Computed values

With r2SCAN+SOC, we obtain for LaPt3Al2 intermetallic (space group #191) a DOS within ~0.4 eV of EF of 0.348 states/eV per atom.
Calculations on a neutral Zr-on-Hf antisite in HfZr2MoC4 (space group R3m) (32-atom cell) with HSE06 (remark: doubtful: the cells may differ in a second way, such as a distortion that only some of them made, so their differences needn't come from the stated change) yield a DOS within ~0.4 eV of EF of 0.186 states/eV per atom.
Calculations on an aluminum atom occupying an iron lattice site (AlFe) (site 2 of 3) in FeGa intermetallic (space group #166) (1 in every 13 substituted) with HSE06 yield a DOS within ~0.4 eV of EF of 0.282 states/eV per atom, a spin polarization near EF of -29.52 %, a total spin moment per cell of 27.38 Bohr magnetons and a largest on-site spin moment of 2.849 Bohr magnetons.
With rVV10, we obtain for a phosphorus atom occupying a selenium lattice site (PSe) (site 1 of 5) in Ta2W3S5Se5 (space group #8) (1 in every 15 substituted) a DOS within ~0.4 eV of EF of 0.359 states/eV per atom.
With PBEsol, we obtain for Ga substituting for Si in BaZnSi (space group P63/mmc) (25% Ga) a DOS within ~0.4 eV of EF of 0.543 states/eV per atom.
With HSE06, we obtain for a neutral missing barium atom (VBa) in BaCu2Sb2 (barium copper antimonide) (space group #129) (calculated in a cell of 30 atoms) a DOS within ~0.4 eV of EF of 0.326 states/eV per atom.
Calculations on a neutral missing tungsten atom (VW) (site 1 of 3) in NbW3SSe7 (space group #6) (calculated in a cell of 24 atoms) with r2SCAN+rVV10 (remark: doubtful: the cell, or its vacuum, may be too small for this result) yield a DOS within ~0.4 eV of EF of 0.162 states/eV per atom.
With mBEEF, we obtain for Rh7Al (space group Fm-3m) a DOS within ~0.4 eV of EF of 0.895 states/eV per atom.
With r2SCAN+rVV10+SOC, we obtain for a neutral missing hafnium atom (VHf) (13-fold site) in Hf6MnSn2 intermetallic (space group #189) (calculated in a cell of 27 atoms) (remark: doubtful: the average over energy may be far from the value at the Fermi level itself, and can even change the other way) a DOS within ~0.4 eV of EF of 0.794 states/eV per atom.
With LDA, we obtain for a neutral lanthanum-on-silver antisite (LaAg) in LaAg3Zn2 intermetallic (space group #191) (calculated in a cell of 36 atoms) a DOS within ~0.4 eV of EF of 0.518 states/eV per atom.
With HSE12s, we obtain for a titanium atom occupying a niobium lattice site (TiNb) in a sheet of NbAsSe5 (1 in every 4 substituted) a DOS within ~0.4 eV of EF of 0.273 states/eV per atom.
With PBEsol, we obtain for a nickel atom occupying a cobalt lattice site (NiCo) in Co2AuTe4 (cobalt gold telluride) (space group #141) (1 in every 8 substituted) a DOS within ~0.4 eV of EF of 0.450 states/eV per atom.
With LDA, we obtain for a tungsten atom occupying a vanadium lattice site (W_V) in Nb2V3Al intermetallic (space group #166) (1 in every 12 substituted) a DOS within ~0.4 eV of EF of 1.055 states/eV per atom.
With LDA, we obtain for a neutral lanthanum-on-aluminum antisite (LaAl) in MgLa2Al intermetallic (space group #123) (calculated in a cell of 32 atoms) a DOS within ~0.4 eV of EF of 0.884 states/eV per atom.
Calculations on an arsenic atom occupying an oxygen lattice site (AsO) in a sheet of OsTlOCl4 (1 in every 4 substituted) with PBEsol yield a DOS within ~0.4 eV of EF of 0.477 states/eV per atom.
With PBEsol, we obtain for a mercury atom occupying an aluminum lattice site (HgAl) (next to 8 Al, 3 Mo and 1 W) in WMo2Al8 intermetallic (space group #12) (1 in every 24 substituted) a DOS within ~0.4 eV of EF of 0.296 states/eV per atom.
Calculations on Hf3Sn2Se5Te5 (space group #1) with OFR2 yield a DOS within ~0.4 eV of EF of 0.201 states/eV per atom.
Calculations on a neutral phosphorus-on-copper antisite (PCu) in MgCuPI (space group #25) (calculated in a cell of 32 atoms) with PBEsol yield a DOS within ~0.4 eV of EF of 0.401 states/eV per atom.
With r2SCAN+SOC, we obtain for Pb substituting for As in Cu3AsTe4 (space group Pmn21) (1 in 4) a DOS within ~0.4 eV of EF of 0.398 states/eV per atom.
With PBEsol, we obtain for ZnPb3Si2 (space group Pn-3m) (remark: doubtful) a DOS within ~0.4 eV of EF of 0.504 states/eV per atom.
With HSEsol, we obtain for a neutral Ge interstitial in SrCaCuGe2Si (space group Fmmm) (24-atom cell) a DOS within ~0.4 eV of EF of 0.195 states/eV per atom.
With PBEsol, we obtain for a cadmium atom occupying a silver lattice site (CdAg) in Ag3Sn intermetallic (space group #221) (1 in every 24 substituted) a DOS within ~0.4 eV of EF of 0.299 states/eV per atom.
With PBEsol, we obtain for a boron atom occupying a nitrogen lattice site (BN) (site 1 of 5) in Ti3Cr3CN5 (space group #156) (1 in every 20 substituted) (remark: not the ground state; doubtful: the cell isn't fully relaxed) a DOS within ~0.4 eV of EF of 0.575 states/eV per atom, a spin polarization near EF of 19.14 %, a total spin moment per cell of 15.61 Bohr magnetons and a largest on-site spin moment of 2.097 Bohr magnetons.
With r2SCAN, we obtain for the (100) face of Hf2Ni2Sn intermetallic (space group #136) (film thickness 10.5 Å) a DOS within ~0.4 eV of EF of 0.618 states/eV per atom.
Calculations on Zr3CoRh2Cu3Si6 (space group #22) with LDA yield a DOS within ~0.4 eV of EF of 0.554 states/eV per atom.
Calculations on a neutral missing boron atom (VB) in Y3Fe2B2N3 (space group #139) (calculated in a cell of 50 atoms) with r2SCAN yield a DOS within ~0.4 eV of EF of 0.241 states/eV per atom, a spin polarization near EF of 0.26 %, a total spin moment per cell of 17.41 Bohr magnetons and a largest on-site spin moment of 2.259 Bohr magnetons.
Calculations on Au8MgIn15 intermetallic (space group #216) with r2SCAN (remark: doubtful) yield a DOS within ~0.4 eV of EF of 0.298 states/eV per atom.
Calculations on IrNiSi4 (iridium nickel silicide) (space group #166) with HSE06 yield a DOS within ~0.4 eV of EF of 0.185 states/eV per atom.
Calculations on Mg4NbPd5 intermetallic (space group #123) with PBEsol yield a DOS within ~0.4 eV of EF of 0.380 states/eV per atom.
With r2SCAN, we obtain for a neutral palladium-on-ruthenium antisite (Pd_Ru) in V6RuPd intermetallic (space group #200) (calculated in a cell of 32 atoms) a DOS within ~0.4 eV of EF of 0.972 states/eV per atom.
With r2SCAN, we obtain for Cl substituting for N (next to 2 Hf, 2 Ta and 2 Zr) in HfZr3Ta2N6 (space group Cm) (1 in 18) a DOS within ~0.4 eV of EF of 0.340 states/eV per atom.
Calculations on a chlorine atom occupying an oxygen lattice site (ClO) in Rb2AcOsO6 (rubidium actinium osmium oxide) (space group #225) (16.7% Cl-doped) with PBEsol yield a DOS within ~0.4 eV of EF of 0.648 states/eV per atom.